Simulation summary

compound & method & result \\
\hline
antimony migrating along Si⁰-Si²⁺-O (entry 46, with 2.36 Å Si-Si bond and 141° Si-O-Si angle) at the model C interface between (110) silicon and SiO₂ & HSE06 & defect formation energy relative to the atom in c-Si 3.91 eV; reaction energy ΔE for the diffusion step -1.05 eV; E_mig 0.617 eV \\
a Σ5(310) grain boundary in Cu with S in hole 1 and O for its roomy atom & LDA (CP2K, unrelaxed, minimal basis) & RA 1.151 fΩ m² \\
Σ5(210) rhodium grain boundary with sulfur segregated to interstitial site 1 and silicon to the compressed substitutional site & PET-MAD (a learned potential, grain ang: 15, relaxed ang: 10) & segregation energy normalized by the number of defects -1.33 eV; grain boundary excess energy -1.25 J/m^2; grain boundary expansion 1.56 angstrom \\
Σ3(112) twin boundary in Ir with Si occupying interstitial position 1 & PET-MAD (a learned potential) & segregation energy normalized by the number of defects -0.359 eV; grain boundary excess energy 0.526 J/m^2; grain boundary expansion 0.816 angstrom \\
Σ13(320) Mo grain boundary with O at interstitial site 1 & LDA (CP2K, unrelaxed, basis: double-ζ polarised) & RA 0.8211 fΩ m² \\
atomic oxygen on the Zr(0001) surface following a 1 L O₂ exposure at 400 K & kinetic Monte Carlo on BEEF-vdW (VASP) & oxygen coverage 0.24 ML \\
W Σ3(112) GB with interstitial S at site 1 and substitutional S at the loose site in a 2× supercell & PET-MAD (a learned potential) & segregation energy normalized by the number of defects -1.31 eV; grain boundary expansion 1.33 angstrom \\
Al migration along O–Si⁴⁺–O at the Si(111)/SiO₂ interface (model A, site 5, Si–O–Si angles 124° and 117°) & PET-MAD (a learned potential) & defect formation energy relative to the atom in c-Si 2.37 eV; reaction energy ΔE for the diffusion step -1.53 eV \\
S in a void of the film (site 1, with 1 Ti and 5 Si as neighbours) at a contact of amorphous Ti0.50Si0.50 on Si, wide sample 4 & a tunnelling model on HSE06+SOC & log₁₀ of contact resistivity ρc in Ω-cm² -9.27 \\
Rh Σ11(113) with Si_Rh at the tight GB site & PET-MAD (a learned potential) & segregation energy normalized by the number of defects -0.295 eV; grain boundary excess energy 0.0336 J/m^2; grain boundary expansion 1.13 angstrom \\
Σ11(113) grain boundary in Cu with a vacancy at the loose site in a 2-fold supercell & PET-MAD (a learned potential) & segregation energy normalized by the number of defects 0.0953 eV; grain boundary excess energy 1.32 J/m^2; grain boundary expansion 0.603 angstrom \\
B hopping along Si²⁺-O-Si⁴⁺ at a Si(001)/SiO2 interface, model B (across 28: Si-O-Si 158°) at -5.0% strain & PET-MAD (a learned potential) & defect formation energy relative to the atom in c-Si 1.61 eV; reaction energy ΔE for the diffusion step -0.014 eV \\
O hopping along Si²⁺-O-Si⁴⁺ at a Si(001)/SiO2 interface, model B (across 22: Si-O-Si 151°) & PET-MAD (a learned potential) & defect formation energy relative to the atom in c-Si 4.07 eV; E_mig 0.802 eV \\
a Σ17(223) grain boundary in Cu with S for its roomy atom & r2SCAN & segregation energy normalized by the number of defects -0.274 eV; grain boundary excess energy 0.554 J/m^2; grain boundary expansion 0.782 angstrom; RA 0.5101 fΩ m² \\
C hopping along C(for Si³⁺)-C(for O)-Si³⁺ at a Si(110)/SiO2 interface, model H (across 38: Si-O-Si 162°) & PET-MAD (a learned potential) & reaction energy ΔE for the diffusion step -0.568 eV; E_mig 0.703 eV \\
Si/amorphous Hf₀.₅₀Si₀.₅₀ interface (sample 3) with In in place of Si at site 4 of layer 2 (neighboring atoms: 2 Hf and 4 Si) & r2SCAN (VASP, relaxed, force limit: 0.01, spin orbit: False) & segregation energy relative to the bulk -1.65 eV; electron Schottky barrier shift ΔφBn 0.0896 eV; volume expansion caused by the dopant 4.60 Å³ \\